First-principles data

Fe₅Pt₄Ni (space group P4/mmm) / PET-OMat-S (machine-learned potential) / shear modulus (Hill average): 84.61 GPa / Young's modulus (Hill average): 215.2 GPa / elastic constant C11: 292.6 GPa / elastic constant C12: 31.46 GPa / elastic constant C13: 128.0 GPa / elastic constant C33: 267.9 GPa
PbZn₂SeTe₂ (space group P3m1) / r²SCAN / energy of formation: -0.48 eV/atom